DFT results

Calculations on BaZn12 in I4/mmm with DFT-r2SCAN yield a L* of 90, a colour parameter a* of -1, a CIELAB yellow-blue coordinate b* of -1 and a C*<sub>ab</sub> of 1. With DFT-HSE06, we obtain for AgF<sub>6</sub>Na<sub>2</sub> in P2<sub>1</sub>/c a computed direct band gap of 2.36 eV. With DFT-r2SCAN, we obtain for AlGa<sub>2</sub>Mg in P4/mmm an electron occupation of the 4s subshell per gallium atom of 1.3, a centroid of the occupied Ga 4s PDOS (E<sub>F</sub> = 0) of -5.90 eV, an electron occupation of the 4p subshell per gallium atom of 2.3, a centroid of the occupied Ga 4p PDOS (E<sub>F</sub> = 0) of -3.83 eV, an electron occupation of the 3p subshell per aluminum atom of 2.1 and a centroid of the occupied Al 3p PDOS (E<sub>F</sub> = 0) of -4.28 eV. Calculations on AgCu<sub>4</sub>Sn in F-43m with DFT-r2SCAN yield an electron occupation of the 3d subshell per copper atom of 9.8, a centroid of the occupied Cu 3d PDOS (E<sub>F</sub> = 0) of -2.89 eV, an electron occupation of the 4d subshell per silver atom of 9.8, a centroid of the occupied Ag 4d PDOS (E<sub>F</sub> = 0) of -4.98 eV, an electron occupation of the 5s subshell per tin atom of 1.6 and a centroid of the occupied Sn 5s PDOS (E<sub>F</sub> = 0) of -7.41 eV. Calculations on Br<sub>9</sub>Cr<sub>2</sub>Cs<sub>3</sub>Rb in P-3m1 with r2SCAN+U+rVV10 yield an electron effective mass m<sub>n</sub>* (density of states) of 1.3 m_0, an effective conduction band density of states (300 K) of 3.9e+19 cm⁻³, an energy offset of the next same-spin conduction band of 0.06 eV, an exchange splitting between the conduction band minima of the two spin channels of 2.31 eV, a hole effective mass of 1.5 m_0 and a valence band DOS mass of 2.1 m_0. With r2SCAN+rVV10, we obtain for Ba<sub>2</sub>PSb<sub>2</sub>Sc<sub>2</sub> in I4/mmm an ε<sub>2</sub>^inter(0.5 eV) of 19, an ε<sub>2</sub>^inter(0.75 eV) of 7.7, an ε<sub>2</sub>^inter(1 eV) of 4.7, an ε<sub>2</sub>^inter(1.25 eV) of 6.5, an ε<sub>2</sub>^inter(1.5 eV) of 6.7 and an ε<sub>2</sub>^inter(2 eV) of 9.8. Calculations on Zn2GeAs3 in Cc with DFT-r2SCAN (remark: metallic, and in good metals electrons carry most of the heat) yield a bulk-to-shear modulus ratio of 2.88, a v<sub>l</sub> of 4.31 km/s, a transverse speed of sound of 2.10 km/s, a mean sound speed of 2.36 km/s, a T<sub>D</sub> of 249 K and a minimum phonon thermal conductivity of 0.60 W m-1 K-1. Calculations on Al<sub>2</sub>GaTe<sub>3</sub> in C2/m with r2SCAN+rVV10 shifted to the HSE06 gap yield a refractive index in the long-wavelength limit of 2.80, a high-frequency relative permittivity of 7.83, an index of refraction n for 589 nm light of 3.15, a birefringence in the long-wavelength limit of 0.103, a birefringence at a wavelength of 589 nm of 0.090 and a direct-transition absorption onset at α = 1 × 10⁴ cm⁻¹ of 2.26 eV. With DFT-HSE06, we obtain for Ba4NdMn3O12 in R-3m (remark: 4f levels left out) a computed bandgap E<sub>g</sub> for a single spin orientation of 3.69 eV. With DFT-r2SCAN, we obtain for half-Heusler RhSnTa an E_above_hull of 0.0 meV per atom, a cohesive energy of the solid of 6.08 eV atom⁻¹, a mass density of 11.47 g cm⁻³ and a formation energy with SOC of -0.522 eV atom⁻¹. Calculations on Na3Ce2TiSe6 in C2/m with r2SCAN+rVV10 shifted to the HSE06 gap yield a refractive index along c* at a wavelength of 589 nm of 2.33, an a-axis refractive index at 589 nm of 2.60 and a refractive index for 589 nm light polarised parallel to the b-axis of 2.66. With DFT-r2SCAN, we obtain for Co<sub>15</sub>Ni<sub>2</sub>Zr<sub>2</sub> in R-3m a volume of 12 Å3/atom. With DFT-r2SCAN, we obtain for Ti<sub>3</sub>Zr<sub>4</sub> in P6<sub>3</sub>/m a worst-axis ρ<sub>0λ</sub> of 25.0 ×10⁻¹⁶ Ω m². Calculations on Rb₂KH₃ in Immm with r2SCAN+rVV10 yield an E_above_hull of 4 meV per atom, a cohesive energy of the solid of 1.88 eV atom⁻¹ and a mass density of 2.37 g cm⁻³. With r2SCAN+rVV10, we obtain for RbTiICl4 in C2/m a computed spin-orbit-corrected direct band-gap energy of 1.85 eV. Calculations on ordered CaTe<sub>0.75</sub>Se<sub>0.25</sub> in Cmmm with r2SCAN+rVV10 yield a single-crystal elastic constant C44 of 22.8 GPa, a single-crystal elastic constant C55 of 42.8 GPa and a single-crystal elastic constant C66 of 22.6 GPa.